First-principles data

crystal; case; theory; distance between In and its nearest neighbor P in the 0 charge state [Å]; off-center distance of the In dopant, charge state 0 [Å]
zinc blende boron phosphide; indium incorporated on the boron sublattice; r2SCAN meta-GGA; 2.30; 0.05